Q: What does LAK give for Al on N's site in a stack of amorphous HfO2 between TiN(001) electrodes with 5.2 more O per nm² (0.7 Å from the electrode's outer plane at interface 1, at a site bonded to 1 Hf + 5 Ti, 8.6×10¹³ per cm²) (remark: one site in one model; the defect moves or rebonds away from this site; includes another atom's leaving its site; includes a wider rearrangement of the stack; only its sign was checked against measurements)?
A: The Δφ_bn (positive if EWF rises) is -0.62 eV.

Task: estimate the DFT (r2SCAN) result for H_i in an m-ZrO2(010) stack between TiN(001) electrodes with 5.5 O/nm² in excess (in the electrode, 3.3 Å from interface 1, 9.2×10¹³ cm⁻²) (remark: one site in one model; only metastable here; only its sign was checked against measurements).
Answer: Δφ_bn (positive if EWF rises) 0.01 eV

Task: estimate the LAK result for Mg on Al's site in a stack of amorphous Al2O3 between Ru(0001) electrodes (site coordinated to 3 O and 2 Ru, 2.4 Å from the electrode's surface plane at interface 1, 10.5×10¹³ cm⁻²) (remark: one site in one model; only its sign was checked against measurements).
Answer: Δφ_bn (positive if EWF rises) 0.27 eV

Q: What does hybrid DFT (HSE06) give for a Ti vacancy in a stack of orthorhombic Hf0.5Zr0.5O2 between TiN(111) electrodes (electrode surface layer at interface 1, site coordination 3 N + 1 O + 1 Zr, 6.3×10¹³/cm²) (remark: one site in one model; the defect moves or rebonds away from this site; includes another atom's leaving its site; includes a wider rearrangement of the stack; another form of the defect shifts it differently; the oxide holds a little charge at the Fermi level; run without spin; only its sign was checked against measurements)?
A: The Δφ_bn (positive if EWF rises) is 0.30 eV.

Q: What does DFT (r2SCAN) give for N_O in the TaN(001)/a-HfO2/TaN(001) stack (site coordinated to 3 Hf and 1 Ta, 2.1 Å from the electrode's surface plane at interface 1, 8.0×10¹³ cm⁻²) (remark: one site in one model; only its sign was checked against measurements)?
A: The Δφ_bn (positive if EWF rises) is 0.12 eV.

Q: What does hybrid DFT (HSE06) give for Al_Si in an amorphous-SiO2 stack between Mo(110) electrodes carrying 1.8×10¹⁴ additional O per cm² (in a-SiO2, 3.2 Å from the outermost atomic plane of the electrode at interface 1, coordinated by 4 O, 8.9×10¹³ cm⁻²) (remark: one site in one model; includes a wider rearrangement of the stack; only its sign was checked against measurements)?
A: The Δφ_bn (positive if EWF rises) is 0.25 eV.

Q: What does hybrid DFT (HSE06) give for a Ti vacancy in a stack of amorphous HfO2 and amorphous SiO2 between TiN(001) electrodes with 1.7 more O per nm² (in the electrode's outer plane at interface 1 (with the amorphous HfO2), at a site bonded to 5 N + 1 O, 8.6×10¹³ per cm²) (remark: one site in one model; only its sign was checked against measurements)?
A: The Δφ_bn (positive if EWF rises) is 0.30 eV.

Task: estimate the DFT (r2SCAN) result for F on O's site in a stack of amorphous ZrO2 between Pt(111) electrodes (site coordinated to 1 Pt and 3 Zr, 2.4 Å from the electrode's surface plane at interface 1, 9.9×10¹³ cm⁻²) (remark: one site in one model; includes a wider rearrangement of the stack; another form of the defect shifts it differently; only its sign was checked against measurements).
Answer: Δφ_bn (positive if EWF rises) -0.02 eV

Q: What does DFT (PBEsol) give for F on O's site in a stack of amorphous Ta2O5 between TiN(001) electrodes (2.0 Å from the electrode's outer plane at interface 1, at a site bonded to 2 Ta + 1 Ti, 8.6×10¹³ per cm²) (remark: one site in one model; includes another atom's leaving its site; includes a wider rearrangement of the stack; another form of the defect shifts it differently; the oxide holds a little charge at the Fermi level; only its sign was checked against measurements)?
A: The Δφ_bn (positive if EWF rises) is 0.13 eV.

Task: estimate the DFT (r2SCAN) result for a Ru vacancy in a stack of amorphous SiO2 between Ru(0001) electrodes with 1.1 more O per nm² (in the electrode, 4.2 Å from interface 1, coordinated by 12 Ru, 10.5×10¹³ cm⁻²) (remark: one site in one model; only its sign was checked against measurements).
Answer: Δφ_bn (positive if EWF rises) 0.00 eV

Q: What does hybrid DFT (HSE06) give for interstitial N in a TaC(001)/m-HfO2(001)/TaC(001) stack (2.0 Å from the outermost atomic plane of the electrode at interface 1, 7.5×10¹³ cm⁻²) (remark: one site in one model; the defect moves or rebonds away from this site; another form of the defect shifts it differently; only its sign was checked against measurements)?
A: The Δφ_bn (positive if EWF rises) is 0.45 eV.

Q: What does DFT (PBEsol) give for an O vacancy in a stack of monoclinic HfO2(010) between Mo(110) electrodes with 5.6 more O per nm² (1.9 Å from the electrode's outer plane at interface 1, at a site bonded to 2 Hf + 1 Mo, 9.4×10¹³ per cm²) (remark: one site in one model; only its sign was checked against measurements)?
A: The Δφ_bn (positive if EWF rises) is -0.06 eV.

Q: What does DFT (r2SCAN) give for interstitial O in a stack of amorphous Al2O3 between Pt(111) electrodes (1.2 Å from the electrode's outer plane at interface 1, 9.9×10¹³ per cm²) (remark: one site in one model; only its sign was checked against measurements)?
A: The Δφ_bn (positive if EWF rises) is 0.08 eV.

Task: estimate the DFT (PBEsol) result for Ti_Si in the TiN(001)/a-SiO2/TiN(001) stack with 1.7 excess O per nm² (site coordinated to 1 N and 3 O, 2.1 Å from the electrode's surface plane at interface 1, 8.6×10¹³ cm⁻²) (remark: one site in one model; only its sign was checked against measurements).
Answer: Δφ_bn (positive if EWF rises) 0.22 eV

Task: estimate the hybrid DFT (HSE06) result for interstitial O in a stack of amorphous Al2O3 between Mo(110) electrodes with 6.2 more O per nm² (in the electrode, 3.3 Å from interface 1, 8.9×10¹³ cm⁻²) (remark: one site in one model; only its sign was checked against measurements).
Answer: Δφ_bn (positive if EWF rises) 0.01 eV

Task: estimate the DFT (PBEsol) result for interstitial H in a stack of orthorhombic Hf0.5Zr0.5O2 between W(001) electrodes with 6.0 more O per nm² (in the outermost atomic layer of the electrode at interface 1, areal density 7.5×10¹³ cm⁻²) (remark: one site in one model; only its sign was checked against measurements).
Answer: Δφ_bn (positive if EWF rises) -0.01 eV

Q: What does DFT (PBEsol) give for interstitial O in a stack of monoclinic HfO2(010) between W(110) electrodes with 5.6 more O per nm² (1.5 Å from the electrode's outer plane at interface 1, 9.4×10¹³ per cm²) (remark: one site in one model; only its sign was checked against measurements)?
A: The Δφ_bn (positive if EWF rises) is 0.02 eV.

Q: What does DFT (r2SCAN) give for C on O's site in a stack of amorphous Al2O3 between TaN(001) electrodes with 4.8 more O per nm² (site coordinated to 2 Al and 1 Ta, 2.1 Å from the electrode's surface plane at interface 1, 8.0×10¹³ cm⁻²) (remark: one site in one model; only its sign was checked against measurements)?
A: The Δφ_bn (positive if EWF rises) is 0.13 eV.

Q: What does DFT (PBEsol) give for interstitial H in a stack of amorphous Al2O3 between W(110) electrodes with 6.2 more O per nm² (1.2 Å from the outermost atomic plane of the electrode at interface 1, 8.8×10¹³ cm⁻²) (remark: one site in one model; only its sign was checked against measurements)?
A: The Δφ_bn (positive if EWF rises) is 0.00 eV.

Task: estimate the DFT (PBEsol) result for interstitial H in a stack of amorphous HfO2 between Pt(111) electrodes (3.0 Å inside the electrode from interface 1, 9.9×10¹³ per cm²) (remark: one site in one model; only its sign was checked against measurements).
Answer: Δφ_bn (positive if EWF rises) 0.02 eV

Q: What does DFT (PBEsol) give for C on O's site in a stack of amorphous Al2O3 between TiN(001) electrodes (2.1 Å from the electrode's outer plane at interface 1, at a site bonded to 3 Al + 1 Ti, 8.6×10¹³ per cm²) (remark: one site in one model; includes a wider rearrangement of the stack; only its sign was checked against measurements)?
A: The Δφ_bn (positive if EWF rises) is 0.30 eV.

Task: estimate the hybrid DFT (HSE06) result for Al_Si in an amorphous-SiO2 stack between W(110) electrodes carrying 1.8×10¹⁴ additional O per cm² (in a-SiO2, 3.0 Å from the outermost atomic plane of the electrode at interface 1, coordinated by 4 O, 8.8×10¹³ cm⁻²) (remark: one site in one model; includes another atom's leaving its site; includes a wider rearrangement of the stack; another form of the defect shifts it differently; only its sign was checked against measurements).
Answer: Δφ_bn (positive if EWF rises) 0.40 eV

Q: What does hybrid DFT (HSE06) give for C on O's site in a stack of amorphous HfO2 between Ru(0001) electrodes (1.3 Å from the electrode's outer plane at interface 1, at a site bonded to 3 Hf + 1 Ru, 10.5×10¹³ per cm²) (remark: one site in one model; the defect moves or rebonds away from this site; includes another atom's leaving its site; includes a wider rearrangement of the stack; run without spin; only its sign was checked against measurements)?
A: The Δφ_bn (positive if EWF rises) is 0.13 eV.

Q: What does DFT (r2SCAN) give for an N vacancy in a TaN(001)-electrode stack of amorphous SiO2 holding 4.0 more O per nm² (electrode surface layer at interface 1, local coordination 5×Ta, areal concentration 8.0×10¹³ cm⁻²) (remark: one site in one model; only its sign was checked against measurements)?
A: The Δφ_bn (positive if EWF rises) is -0.02 eV.